compound	system	functional	remark	¹¹⁵In nuclear quadrupole coupling constant (C_Q) [MHz]	EFG asymmetry parameter η
amorphous InGaZnO4 of low density (5.24 g/cm³)	In atom (bonded to 4 O at 2.03 to 2.08 Å), defect-free, quenched sample 8	r2SCAN meta-GGA	such values missed their lab check, which had only other elements; a learned potential made the glass	260	0.73